Calculated properties

rev-vdW-DF2//r2SCAN+rVV10 gives HBr adsorption on NH2- and H-covered Si(100)-2×1, one NH2 and one H per dimer, all NH2 on the same side of the row (coverage 0.85 per nm², reacted: split into Br (unbound) and H (on N), 1 Br-H bond opened) (remark: not checked against measurements; other products may be lower) an energy of reactive adsorption from the gas phase, negative for exothermic adsorption of -1.02 eV.
HSE06-D3//r2SCAN+rVV10 predicts that Pt(MeCp)Me3 adsorbed on bare Si0.5Ge0.5(100), with buckled dimers (p(2×2)) (coverage 0.82 per nm², reacted: split into PtC8H13 (on Ge and Si) and CH3 (on Si), 4 Pt-C bonds opened) (remark: the same calculation in r2SCAN+rVV10 missed its lab check; one random arrangement of the alloy; other products may be lower) has an energy of reactive adsorption from the gas phase, negative for exothermic adsorption of -3.04 eV.
rev-vdW-DF2//r2SCAN+rVV10 predicts that HCOOH adsorbed on bare bixbyite Y2O3(111) (coverage 0.52 per nm², reacted: split into CHO2 (on Y) and H (on O), 1 O-H bond opened) (remark: other products may be lower) has an energy of reactive adsorption from the gas phase, negative for exothermic adsorption of -3.14 eV.
ωB97M-V//r2SCAN+rVV10 gives TiCl4 on the bare (001) surface of anatase TiO2 (coverage 0.78 per nm², reacted: split into TiCl2 (on O) and 2 × Cl (on Ti), 2 Ti-Cl bonds opened) (remark: not checked against measurements; the real surface's reconstruction is left out; other products may be lower) an energy of reactive adsorption from the gas phase, negative for exothermic adsorption of -3.99 eV.
r2SCAN+rVV10 predicts that SiCl2/a-Al2O3 with 7.2 surface OH groups per nm² (coverage 0.90 per nm², reacted: SiOHCl2 (with OH from the surface, on Al)) (remark: not checked against measurements; one small patch, and a learned potential made the glass; the surface is metastable, as it has a lower form; other products may be lower) has an energy of reactive adsorption from the gas phase, negative for exothermic adsorption of -2.04 eV.
rev-vdW-DF2 gives AlMe3 adsorbed on Ru(0001), with a quarter layer of O in hcp hollows (2×2) (coverage 0.99 per nm², reacted: split into AlC2H6 (on O and Ru) and CH3 (on Ru), 1 Al-C bond opened) (remark: not checked against measurements; counts from the monomer, though the vapour can be largely dimers; other products may be lower) an energy of reactive adsorption from the gas phase, negative for exothermic adsorption of -2.00 eV.
RPBE-D3//r2SCAN+rVV10 predicts that SiMe3(OMe) adsorbed on hydroxylated monoclinic HfO2(-111), with 2.3 terminal OH and 2.3 bridging OH per nm² (coverage 0.76 per nm², reacted: split into SiC3H9 (on O) and CH3O (on Hf), 1 Si-O bond opened) (remark: not checked against measurements; other products may be lower) has an energy of reactive adsorption from the gas phase, negative for exothermic adsorption of -1.26 eV.
rev-vdW-DF2//r2SCAN+rVV10 predicts that SiHCl3 adsorbed on bare β-Ga2O3(010) (coverage 0.73 per nm², reacted: split into SiHCl2 (on Ga and O) and Cl (on Ga), 1 Si-Cl bond opened) (remark: not checked against measurements; the surface is metastable, as it has a lower form; other products may be lower) has an energy of reactive adsorption from the gas phase, negative for exothermic adsorption of -2.89 eV.
rev-vdW-DF2//r2SCAN+rVV10 predicts that ZrCp(NMe2)3 adsorbed on dried amorphous SiO2, with strained, exposed Si and 1.4 free OH per nm² (coverage 0.69 per nm², reacted: split into ZrC9H17N2 (on O) and C2H6N (on Si), 1 Zr-N bond opened) (remark: the same calculation in r2SCAN+rVV10 missed its lab check; one small patch, and a learned potential made the glass; the surface is metastable, as it has a lower form; other products may be lower) has an energy of reactive adsorption from the gas phase, negative for exothermic adsorption of -3.50 eV.
rev-vdW-DF2 predicts that SiCl2/Rh(111), clean surface (coverage 1.01 per nm², reacted: split into SiCl (on Rh) and Cl (on Rh), 1 Si-Cl bond opened) (remark: the same calculation in r2SCAN+rVV10 missed its lab check; other products may be lower) has an energy of reactive adsorption from the gas phase, negative for exothermic adsorption of -3.98 eV.
vdW-DF2 gives XeF2/Pt(111), clean surface (coverage 0.94 per nm², reacted: split into Xe (on Pt) and 2 × F (on Pt), 2 Xe-F bonds opened) (remark: the same calculation in r2SCAN+rVV10 missed its lab check; other products may be lower) an energy of reactive adsorption from the gas phase, negative for exothermic adsorption of -2.78 eV.
rev-vdW-DF2 gives BCl3 on O-precovered W(110) (half monolayer, threefold hollows, 2×1 periodicity) (coverage 0.88 per nm², reacted: split into BCl2 (on O) and Cl (on W), 1 B-Cl bond opened) (remark: not checked against measurements; other products may be lower) an energy of reactive adsorption from the gas phase, negative for exothermic adsorption of -1.53 eV.
r2SCAN+rVV10 gives hexafluoroacetylacetone (enol) adsorbed on amorphous Si3N4 with 4.3 NH2 and 4.3 NH per nm² (coverage 0.86 per nm², reacted: split into C5HO2F6 (unbound) and H (on N), 1 O-H bond opened) (remark: not checked against measurements; one small patch, and a learned potential made the glass; the surface is metastable, as it has a lower form; other products may be lower) an energy of reactive adsorption from the gas phase, negative for exothermic adsorption of -1.47 eV.
ωB97M-V//r2SCAN+rVV10 predicts that trisilylamine adsorbed on hydroxylated wurtzite ZnO(10-10), with 3.0 terminal OH, 3.0 bridging OH and 3.0 H2O per nm² (coverage 0.75 per nm², reacted: split into Si3NOH9 (with OH from the surface, unbound) and H (on Zn), 1 Si-H bond opened) (remark: not checked against measurements; other products may be lower) has an energy of reactive adsorption from the gas phase, negative for exothermic adsorption of -1.05 eV.
ωB97M-V//r2SCAN+rVV10 predicts that AlMe2Cl adsorbed on bare monoclinic ZrO2(001) (coverage 0.93 per nm², reacted: split into AlC2H6 (on O) and Cl (on Zr), 1 Al-Cl bond opened) (remark: not checked against measurements; counts from the monomer, though the vapour can be largely dimers; the surface is metastable, as it has a lower form; other products may be lower) has an energy of reactive adsorption from the gas phase, negative for exothermic adsorption of -4.15 eV.
r2SCAN+rVV10 gives distorted cubic TaN(100), bare, with adsorbed Si2H6 (coverage 0.65 per nm², reacted: split into 2 × SiH3 (on Ta), 1 Si-Si bond opened) (remark: this method missed its lab check; the thin slab distorts; the surface is metastable, as it has a lower form; other products may be lower) an energy of reactive adsorption from the gas phase, negative for exothermic adsorption of -2.52 eV.
RPBE-D3//r2SCAN+rVV10 gives ClF3 adsorbed on bare AlN(10-10) (coverage 1.08 per nm², reacted: split into Cl (on N) and 3 × F (on Al), 3 Cl-F bonds opened) (remark: not checked against measurements) an energy of reactive adsorption from the gas phase, negative for exothermic adsorption of -10.18 eV.
RPBE predicts that H2S adsorbed on bare C54-TiSi2(001) (coverage 0.64 per nm², reacted: split into SH (on Si and Ti) and H (on Si and Ti), 1 S-H bond opened) (remark: not checked against measurements; the thin slab distorts; the surface is metastable, as it has a lower form; other products may be lower) has an energy of reactive adsorption from the gas phase, negative for exothermic adsorption of -1.19 eV.
rev-vdW-DF2//r2SCAN+rVV10 gives ZrCl4 adsorption on clean P4_2/mnm SnO2(110) (coverage 0.78 per nm², reacted: split into ZrCl3 (on O and Sn) and Cl (on Sn), 1 Zr-Cl bond opened) (remark: not checked against measurements; depends on the slab's thickness; other products may be lower) an energy of reactive adsorption from the gas phase, negative for exothermic adsorption of -3.49 eV.
ωB97M-V//r2SCAN+rVV10 predicts that B2H6/a-InGaZnO4 with 6.9 surface OH groups per nm² (coverage 0.86 per nm², reacted: split into B2H5 (on O) and H (on Ga), 1 B-H bond opened) (remark: not checked against measurements; one small patch, and a learned potential made the glass; the surface is metastable, as it has a lower form; other products may be lower) has an energy of reactive adsorption from the gas phase, negative for exothermic adsorption of -1.51 eV.
rev-vdW-DF2 gives MoOCl4 adsorbed on Ir(111)-(2×2)-O with 0.25 ML O in fcc hollows (coverage 0.98 per nm², reacted: split into MoOCl3 (on Ir and O) and Cl (on Ir), 1 Mo-Cl bond opened) (remark: not checked against measurements; other products may be lower) an energy of reactive adsorption from the gas phase, negative for exothermic adsorption of -2.72 eV.
r2SCAN+rVV10 predicts that CF adsorbate on a clean NiAl(110) substrate (coverage 1.08 per nm², reacted: split into C (on Al and Ni) and F (on Al), 1 C-F bond opened) (remark: this method missed its lab check; other products may be lower) has an energy of reactive adsorption from the gas phase, negative for exothermic adsorption of -5.60 eV.
rev-vdW-DF2 predicts that SiMe2Cl2 adsorbed on bare CoSi2(111), ending in a Si-Co-Si trilayer (coverage 0.91 per nm², reacted: split into SiC2H6Cl (on Co) and Cl (on Co and Si), 1 Si-Cl bond opened) (remark: not checked against measurements; other products may be lower) has an energy of reactive adsorption from the gas phase, negative for exothermic adsorption of -1.00 eV.
RPBE-D3//r2SCAN+rVV10 predicts that N adatom on OH/H-terminated Ge(100)-(2×1) (one of each per dimer, all OH on the same side of the row) (coverage 0.78 per nm², reacted: NH (with H from the surface, on Ge)) (remark: not checked against measurements; other products may be lower) has an energy of reactive adsorption from the gas phase, negative for exothermic adsorption of -3.94 eV.